InGaZnO₄ (amorphous), O atom (bonded to 2 In, 1 Ga and 1 Zn; 3.63 Å from the defect) at interstitial H (charge +1; as a hydroxyl; nearest metals Zn at 2.5 Å, Ga at 2.5 Å, In at 2.6 Å, In at 3.4 Å and In at 3.4 Å)
functional: r²SCAN
remark: such values missed their lab check; a learned potential made the glass
oxygen-17 quadrupolar coupling C_Q: 2.93 MHz
η_Q: 0.81

amorphous phase of In-Ga-Zn-O with 1:1:2 cation stoichiometry, O atom (bonded to 1 In, 1 Ga and 1 Zn at 1.84 to 2.12 Å), defect-free, quenched sample 3
functional: LAK on r2SCAN geometries
remark: such values missed their lab check; a learned potential made the glass
oxygen-17 quadrupolar coupling C_Q: 3.43 MHz

amorphous Ga-Zn oxide (Ga:Zn = 1:5), O atom (bonded to 4 Zn; 3.24 Å from the defect) at interstitial H (charge -1; as H on metal; nearest metals Zn at 1.6 Å, Zn at 1.7 Å, Zn at 3.2 Å, Zn at 3.2 Å and Zn at 3.2 Å)
functional: r²SCAN
remark: such values missed their lab check; a learned potential made the glass; usually not the lowest form at this charge
oxygen-17 quadrupolar coupling C_Q: -2.78 MHz
η_Q: 0.64

amorphous phase of In-Ga-Zn-O with 2:2:1 cation stoichiometry, O atom (neighbours Ga at 1.84 Å (which has 4 O), Ga at 1.87 Å (4 O), Ga at 1.88 Å (4 O); 2.75 Å from the defect) at interstitial H (charge -1; as H on metal; nearest metals Ga at 1.8 Å, Zn at 1.9 Å, In at 2.0 Å, Ga at 3.3 Å and Zn at 3.7 Å)
functional: LAK on r2SCAN geometries
remark: such values missed their lab check; a learned potential made the glass; usually not the lowest form at this charge
oxygen-17 quadrupolar coupling C_Q: 5.00 MHz
η_Q: 0.10

amorphous indium-gallium oxide (1:1 In:Ga), O atom (bonded to 2 In and 1 Ga; 3.62 Å from the defect) at interstitial H (charge -1; as a hydroxyl; nearest metals In at 2.4 Å, Ga at 2.5 Å, In at 2.5 Å, In at 2.7 Å and Ga at 3.0 Å)
functional: r²SCAN
remark: such values missed their lab check; a learned potential made the glass; metals trap two of the electrons, and in HSE06 such forms are almost never as stable as charge +1; includes a lasting rearrangement of the glass
oxygen-17 quadrupolar coupling C_Q: 4.75 MHz
η_Q: 0.40

amorphous In-Ga-Zn oxide (In:Ga:Zn = 2:1:1), O atom (bonded to 2 In and 1 Ga; 2.56 Å from the defect) at interstitial H (charge +1; as a hydroxyl; nearest metals In at 2.7 Å, In at 2.7 Å, In at 2.8 Å, In at 3.2 Å and Ga at 3.4 Å)
functional: LAK on r2SCAN geometries
remark: such values missed their lab check; a learned potential made the glass
oxygen-17 quadrupolar coupling C_Q: 4.58 MHz

amorphous phase of In-Ga-Zn-O with 2:3:1 cation stoichiometry, O atom (bonded to 3 Ga at 1.80 to 1.90 Å), defect-free, quenched sample 1
functional: r²SCAN
remark: such values missed their lab check; a learned potential made the glass
oxygen-17 quadrupolar coupling C_Q: 5.14 MHz
η_Q: 0.56

amorphous In-Ga oxide (In:Ga = 3:1), O atom (bonded to 4 In; 3.57 Å from the defect) at an O vacancy (charge +2; the missing O was bonded to 4 In; nearest metals In at 2.3 Å, In at 2.3 Å, In at 2.5 Å, In at 3.0 Å and In at 3.2 Å)
functional: r²SCAN
remark: such values missed their lab check; a learned potential made the glass; includes a lasting rearrangement of the glass
oxygen-17 quadrupolar coupling C_Q: -2.80 MHz
η_Q: 0.13

amorphous In-Ga-Zn oxide (In:Ga:Zn = 1:3:6), O atom (bonded to 1 In and 3 Zn; 3.62 Å from the defect) at interstitial H (charge -1; as a hydroxyl; nearest metals Zn at 2.4 Å, Zn at 2.4 Å, Zn at 2.6 Å, Zn at 2.7 Å and In at 2.7 Å)
functional: LAK on r2SCAN geometries
remark: such values missed their lab check; a learned potential made the glass; it may ionize in a larger cell; metals trap two of the electrons, and in HSE06 such forms are almost never as stable as charge +1
oxygen-17 quadrupolar coupling C_Q: 2.48 MHz

amorphous phase of In-Ga-Zn-O with 1:2:1 cation stoichiometry, O atom (bonded to 2 Ga and 1 Zn; 2.52 Å from the defect) at interstitial H (charge -1; as H on metal; nearest metals Ga at 1.7 Å, Zn at 1.7 Å, Ga at 2.5 Å, Zn at 2.7 Å and Ga at 3.0 Å)
functional: HSE06 on r2SCAN geometries
remark: such values missed their lab check; a learned potential made the glass; usually not the lowest form at this charge; includes a lasting rearrangement of the glass
oxygen-17 quadrupolar coupling C_Q: 4.82 MHz

amorphous indium-gallium oxide (1:2 In:Ga), O atom (bonded to 2 In and 1 Ga; 2.68 Å from the defect) at interstitial H (charge -1; as H on metal; nearest metals Ga at 1.5 Å, In at 3.0 Å, In at 3.0 Å, Ga at 3.1 Å and Ga at 3.2 Å)
functional: r²SCAN
remark: such values missed their lab check; a learned potential made the glass; usually not the lowest form at this charge
oxygen-17 quadrupolar coupling C_Q: 5.55 MHz
η_Q: 0.21

Ga₂O₃ (amorphous), O atom (bonded to 3 Ga; 3.24 Å from the defect) at an O vacancy holding one H (charge -1; as H on metal; the missing O was bonded to 3 Ga; nearest metals Ga at 1.7 Å, Ga at 1.9 Å, Ga at 2.2 Å, Ga at 2.7 Å and Ga at 3.2 Å)
functional: r²SCAN
remark: such values missed their lab check; a learned potential made the glass; metals trap two of the electrons, and in HSE06 such forms are almost never as stable as charge +1
oxygen-17 quadrupolar coupling C_Q: 4.86 MHz
η_Q: 0.49

amorphous phase of In-Ga-Zn-O with 1:3:2 cation stoichiometry, O atom (neighbours Ga at 1.89 Å (which has 5 O), Zn at 1.97 Å (4 O), In at 2.02 Å (4 O); 3.06 Å from the defect) at an O vacancy holding two H (charge 0; as two H on metals; the missing O was bonded to 2 In, 1 Ga and 1 Zn; nearest metals In at 1.6 Å, Ga at 1.8 Å, Zn at 2.7 Å, In at 3.3 Å and Ga at 3.8 Å)
functional: HSE06 on r2SCAN geometries
remark: such values missed their lab check; a learned potential made the glass; the structure isn't a minimum in HSE06; includes a lasting rearrangement of the glass
oxygen-17 quadrupolar coupling C_Q: 4.89 MHz
η_Q: 0.33

amorphous phase of In-Ga-Zn-O with 5:1:6 cation stoichiometry, O atom (bonded to 2 In and 1 Ga; 3.17 Å from the defect) at an O vacancy holding two H (charge +2; as one H on metal and a hydroxyl; the missing O was bonded to 3 In; nearest metals In at 2.0 Å, In at 2.3 Å, In at 2.6 Å, In at 2.9 Å and In at 3.3 Å)
functional: LAK on r2SCAN geometries
remark: such values missed their lab check; a learned potential made the glass
oxygen-17 quadrupolar coupling C_Q: 4.27 MHz

amorphous phase of In-Ga-Zn-O with 4:1:1 cation stoichiometry, O atom (bonded to 3 In and 1 Ga; 2.87 Å from the defect) at interstitial H (charge +1; as a hydroxyl; nearest metals Ga at 2.4 Å, In at 2.6 Å, In at 2.6 Å, In at 2.9 Å and Ga at 3.2 Å)
functional: r²SCAN
remark: such values missed their lab check; a learned potential made the glass
oxygen-17 quadrupolar coupling C_Q: -3.59 MHz
η_Q: 0.24

amorphous gallium-zinc oxide (1:1 Ga:Zn), O atom (bonded to 2 Ga and 1 Zn; 2.68 Å from the defect) at interstitial H (charge +1; as a hydroxyl; nearest metals Zn at 2.4 Å, Zn at 2.4 Å, Zn at 2.5 Å, Ga at 2.6 Å and Ga at 2.7 Å)
functional: HSE06 on r2SCAN geometries
remark: such values missed their lab check; a learned potential made the glass; includes a lasting rearrangement of the glass
oxygen-17 quadrupolar coupling C_Q: 4.80 MHz